First-principles data

2-atom Mo cluster on hydroxylated monoclinic HfO2(-111), with 2.3 terminal OH and 2.3 bridging OH per nm², lowest form found, unreacted with the surface by r²SCAN+rVV10 (remark: this method missed its lab check) -> binding energy per atom against isolated adatoms (positive if bound) 1.20 eV, energy to detach one atom as an isolated adatom 2.39 eV, energy per atom relative to the bulk metal 3.47 eV, binding energy per atom against free atoms (positive if bound) 2.52 eV
H-covered Si(110), reaction BH3(g) + H* → BH2* + H2(g) (exchange with a surface group; the two bonds swap partners) at a surface Si atom, 1.25 nm² cell by ωB97M-V//r²SCAN+rVV10 with a CCSD(T) cluster correction (remark: not checked against measurements; a higher saddle may lie on the way; no saddle was found) -> activation barrier (from the adsorbed state) 0.73 eV